DFT results

Q: What does r2SCAN0 give for Ba<sub>7</sub>Ca<sub>16</sub>GeBr<sub>48</sub> [P31m]?
A: The density is 3.51 g/cm³ and the energy above competing phases is 34 meV/atom.